r2SCAN+D4 gives SbTe₂ (space group P-3m1, trigonal) a largest principal plasma frequency of 4.57 eV, a ρ × λ of 16.0 10⁻¹⁶ Ω m², a (ρλ)_min (best transport axis) of 15.1 10⁻¹⁶ Ω m² and a worst-axis ρλ product of 16.5 10⁻¹⁶ Ω m². r2SCAN+rVV10 gives Li5Ir4F (space group P2/m) a largest principal plasma frequency of 5.42 eV and a plasma frequency spread Δωp (max − min) of 5.13 eV. r2SCAN+rVV10 gives NbTiCa₂O₆ (space group R-3, rhombohedral) a largest principal plasma frequency of 3.44 eV. r2SCAN+rVV10 predicts that AuSr₂Te (space group Cmcm, orthorhombic) has a largest principal plasma frequency of 3.70 eV. r2SCAN+rVV10 predicts that Ru₃YB₂ (space group P6/mmm, hexagonal) has a largest principal plasma frequency of 5.43 eV and a plasma frequency spread Δωp (max − min) of 1.50 eV. r2SCAN+rVV10 predicts that ThCu5Sn (space group Pnma) has a largest principal plasma frequency of 2.45 eV and a plasma frequency spread Δωp (max − min) of 0.86 eV. r2SCAN+rVV10 gives ThSnN (space group P4/nmm) a largest principal plasma frequency of 5.40 eV and a plasma frequency spread Δωp (max − min) of 3.67 eV. r2SCAN+rVV10 predicts that Ga₂Au₂Ba (space group I4/mmm, tetragonal) has a largest principal plasma frequency of 6.07 eV and a plasma frequency spread Δωp (max − min) of 2.19 eV. r2SCAN+rVV10 predicts that Sn₅Th₂N₂ (space group I4/mmm, tetragonal) has a largest principal plasma frequency of 5.41 eV and a plasma frequency spread Δωp (max − min) of 3.86 eV.